DFT results

* Zn₂Pd₁₁NiMo₂ [I4/mmm]: BEEF-vdW N(E) within ~0.4 eV of EF 0.696 states/eV per atom, MoPd₆Zn–MoNi₆Zn mixing energy (P4/mmm endmembers as reference) -2.141 meV atom⁻¹